Simulation summary

- monoclinic Ba5SrS6 (C2/m): r²SCAN+rVV10 (remark: without LO-TO splitting) highest Γ-point phonon frequency 236 cm⁻¹
- trigonal BaCa2Bi2 (P-3m1), holes: r²SCAN+SOC (remark: The undoped crystal's own electrons and holes change the coefficient by 10 μV/K or more up to 10¹⁸ per cm³ at 900 K, and the second set's often at heavier doping and lower temperature too. Those values hang on the gap, and on giving electrons and holes the same relaxation time. r2SCAN usually makes a gap too narrow. HSE06 gives these bands a gap of 1.18 eV) thermopower S with 1e+18 carriers/cm³ at 900 K 433 μV K⁻¹, thermopower S with 1e+19 carriers/cm³ at 900 K 522 μV K⁻¹, thermopower S with 1e+20 carriers/cm³ at 900 K 332 μV K⁻¹, thermopower S with 1e+21 carriers/cm³ at 900 K 161 μV K⁻¹
- hexagonal Ba2(NO3)(OH)3 (P-62m): DFT-r2SCAN maximum thickness-shear electromechanical coupling coefficient k² 3.3 %, thin-film piezo coefficient e31f (max.) 0.31 C/m², largest energy harvesting figure of merit e31,f²/ε 1.4 GPa
- monoclinic dirubidium rhodizonate (C2/m): DFT-r2SCAN Froehlich coupling parameter of the electron polaron 6.10, average LO phonon energy 24 meV
- rhombohedral ordered Mg0.5Cd0.5S (R3m): DFT-r2SCAN (remark: without LO-TO splitting) highest Γ-point phonon frequency 337 cm⁻¹
- triclinic Ga2O(PO4) (P-1): DFT-r2SCAN single-axis rms displacement u_rms (Ga, 0 K) 0.040 Å, single-axis rms displacement u_rms (P, 0 K) 0.038 Å, single-axis rms displacement u_rms (O, 0 K) 0.054 Å
- cubic scandium(III) oxide (Ia-3): DFT-r2SCAN average LO phonon energy 86 meV
- orthorhombic Sr8Cu3In4N5 (Immm), n-type conduction: r²SCAN+SOC (remark: The undoped crystal's own electrons and holes change the coefficient by 10 μV/K or more up to 10²¹ per cm³ at 300 K, up to 10²¹ at 600 K and up to 10²¹ at 900 K, and the second set's often at heavier doping and lower temperature too. Those values, of which some even have their sign reversed, hang on the overlap, and on giving electrons and holes the same relaxation time. r2SCAN can close a real gap) thermopower S with 1e+18 carriers/cm³ at 900 K 9 μV K⁻¹, thermopower S with 1e+19 carriers/cm³ at 900 K 9 μV K⁻¹, thermopower S with 1e+20 carriers/cm³ at 900 K 8 μV K⁻¹, thermopower S with 1e+21 carriers/cm³ at 900 K 18 μV K⁻¹
- orthorhombic Y2Se2S (Cmcm), at a temperature of 300 K: DFT-r2SCAN lattice thermal conductivity along the a axis within a single 100 nm grain 2.8 W m-1 K-1, κL along b in a single 100 nm grain 1.7 W m-1 K-1, grain-interior phonon thermal conductivity parallel to c at 100 nm grain size 1.6 W m-1 K-1
- type-d potassium copper trifluoride, at a temperature of 300 K: DFT-r2SCAN wavenumber below which modes carry 50% of the heat in a polycrystal with 100 nm grains 87 cm⁻¹, wavenumber below which modes carry 90% of the heat in a polycrystal with 100 nm grains 346 cm⁻¹
- orthorhombic BaAl2Si2 (Pnma): r²SCAN+SOC (remark: The undoped crystal's own electrons and holes change the coefficient by 10 μV/K or more up to 10²⁰ per cm³ at 300 K, up to 10²⁰ at 600 K and up to 10²¹ at 900 K, and the second set's often at heavier doping and lower temperature too. Those values, of which some even have their sign reversed, hang on the overlap, and on giving electrons and holes the same relaxation time. r2SCAN can close a real gap. HSE06 gives these bands no gap) undoped conductivity σ along lattice vector a divided by scattering time τ at room temperature 15 ×10¹⁸ per Ω m s, undoped conductivity σ along lattice vector a divided by scattering time τ at 600 K 17 ×10¹⁸ per Ω m s, undoped conductivity σ along lattice vector a divided by scattering time τ at 900 K 19 ×10¹⁸ per Ω m s, intrinsic electrical conductivity in the b direction divided by the relaxation time at room temperature 35 ×10¹⁸ per Ω m s, intrinsic electrical conductivity in the b direction divided by the relaxation time at 600 K 39 ×10¹⁸ per Ω m s, intrinsic electrical conductivity in the b direction divided by the relaxation time at 900 K 46 ×10¹⁸ per Ω m s
- glaserite-type Cs3NaMo2O8: DFT-r2SCAN ε∞ 2.75, ionic dielectric constant ε_ion 5.71, refractive index n 1.66, birefringence 0.032, sub-bandgap reflectance 0.061, electronic polarizability αe 25.2 Å³ per formula unit
- triclinic AgMnF6 (P-1): DFT-HSE06 ε∞ 3.14, refractive index n 1.77, birefringence 0.209, sub-bandgap reflectance 0.078, electronic polarizability αe 10.1 Å³ per formula unit
- hexagonal Nd3FeGaS7 (P63): DFT-r2SCAN specific heat cv at 298 K 0.352 kJ/(kg K)
- Sr3Y(BO3)3 (R-3): DFT-r2SCAN ε∞ 3.03, ionic dielectric constant ε_ion 8.21, refractive index n 1.74, birefringence 0.028, sub-bandgap reflectance 0.073, electronic polarizability αe 20.0 Å³ per formula unit
- Ba5As2O2 (Ima2): DFT-r2SCAN powder d_eff 17.8 pm/V, maximum SHG coefficient d for parallel pump and harmonic polarizations 32.8 pm/V, Miller's delta 0.104 pm/V